We ran r2SCAN+rVV10 on Y₃CsS₄ [R-3m, #166] and found that its density is 4.47 g/cm³, its energy above competing phases is 9 meV/atom, its cohesive energy is 5.50 eV/atom and its states at Fermi level is 0.33 per eV per atom. When ScBi₂K₂CsO₆ [P-3, #147] is calculated with r2SCAN, the formation energy is -1.9 eV/atom. We ran r2SCAN on the (010) surface of M-type GdTaO4 [C2/c] and found that its surface energy is 0.8 J/m2. When the TaCu₅La₂Ba₄O₁₄ (101) surface [P4/mbm, #127] is calculated with r2SCAN, the surface energy is 1.2 J/m2. When FeV3N4 [P63/mmc] is calculated with r2SCAN, the formation energy is -1.0 eV/atom. We ran r2SCAN+rVV10 on the (010) surface of RuBi2 [Pnnm] and found that its surface energy is 1.2 J/m2. We ran r2SCAN on the Co₁₉Si₈B₄ (100) surface [C2, #5] and found that its surface energy is 2.5 J/m2. We ran r2SCAN on MnCu3As2 [P4mm] and found that its bulk modulus is 105 GPa. We ran r2SCAN on Hf2ZrTi2Os5Ir5Al5 [P4mm] and found that its bulk modulus is 241 GPa. When TlGaF4 [I4/mcm] is calculated with r2SCAN, the density is 6.59 g/cm³, the energy above competing phases is 9 meV/atom and the cohesive energy is 4.03 eV/atom. When the hexagonal SnPt (10-10) surface (sites: 2) is calculated with RPA, on RPBE's structures, the adsorption energy of CO in the RPA is -0.06 eV. When InAu₃O₆ [C2/m, #12] is calculated with HSE06, the calculated band gap is 1.6 eV. When the Bi₉Pb₈Te₉ (11-1) surface [C2/m, #12] is calculated with r2SCAN+rVV10, the surface energy is 0.4 J/m2. When MnAlTi5TaO16 [P2] is calculated with r2SCAN+U, the formation energy is -3.1 eV/atom. We ran r2SCAN on Nb₂Ti₃Zn₂N₄ [R-3m, #166] and found that its volume is 12 Å³/atom. We ran r2SCAN on the InZn₄Cd₁₁PTe₁₅ (010) surface [Cm, #8] and found that its surface energy is 0.3 J/m2. When Sn₂HfO₆ [P4₂/mnm, #136] is calculated with HSE06, the calculated least direct gap is 4.21 eV, the calculated band gap with spin-orbit coupling is 4.22 eV, the density is 7.72 g/cm³ and the energy above competing phases is 32 meV/atom. We ran HSE06 on Be₄Zn₃CdSe₈ [P-42m, #111] (carriers: holes) and found that its hole mass in HSE06, in the lightest direction is 0.46 mₑ, its hole mass in HSE06, in the heaviest direction is 0.71 mₑ, its assured density-of-states mass of the holes in HSE06 is 0.45 mₑ, its complexity factor of the holes in HSE06 is 0.8, its assured complexity factor of the holes in HSE06 is 0.8 and its least vertical distance from the holes' band to the next, near its edge, in HSE06 is 0.14 eV. We ran r2SCAN on Cu₃YSr₂O₆ [P4/mmm, #123] and found that its density is 5.55 g/cm³, its energy above competing phases is 31 meV/atom and its cohesive energy is 5.17 eV/atom. When Cu₁₆B₁₆PoSe₁₆S₁₅ [P1, #1] is calculated with r2SCANh, the calculated band gap is 2.2 eV. We ran r2SCAN+U on distrontium copper trioxide [Immm, #71] and found that its density is 5.47 g/cm³ and its energy above competing phases is -30 meV/atom. When Ba₂₁Tl₂F₄₈ [Immm, #71] is calculated with r2SCAN, the formation energy is -3.9 eV/atom. We ran r2SCAN on distrontium iridium tetroxide [I4₁/acd, #142] and found that its elongation of the equilibrium shape is 1, its flatness of the equilibrium shape is 1.37, its share of the equilibrium shape on its main form of face is 42 %, its mean surface energy of the equilibrium shape is 0.91 J/m², its formation energy of a 5 nm particle is -2.083 eV per atom and its sphericity of the equilibrium shape is 0.87. When the V₃Se₄ (21-30) surface [P6₃/m, #176] is calculated with PBEsol, the surface energy is 0.9 J/m2. When AlSi₃As₄ [P4₃32, #212] is calculated with HSE06, the calculated band gap is 1.8 eV. When silver metaantimonate [C2/m, #12] is calculated with SCAN, the formation energy is -1.0 eV/atom. When AuScGe [P6₃mc, #186] is calculated with r2SCAN, the bulk modulus is 112 GPa. We ran r2SCAN+rVV10 on Au₄Cu₄K [Cmmm, #65] and found that its net magnetic moment is 0.0 μB/atom. When WMgN₂ [P-6m2, #187] is calculated with r2SCAN, the volume is 10 Å³/atom. We ran r2SCAN+rVV10 on aluminum monophosphide [P-3m1, #164] and found that its density is 2.28 g/cm³, its energy above competing phases is 226 meV/atom and its cohesive energy is 4.15 eV/atom. Measurements on AlP (F-43m) find a cohesive energy of 4.26 eV per atom. Measurements on AlP (cubic, F-43m) find a density of 2.4 g/cm³ (300 K). We ran r2SCAN on BeBaHF₃ [Pnma, #62] and found that its calculated band gap is 6.5 eV. We ran the study of a defect (r2SCAN+rVV10, against HSE06's band edges) on an interstitial H atom (Hᵢ) in ReTeSe [P-1, #2] and found that its defect's formation energy in mid-gap, under the growth that favours it is 1.46 eV.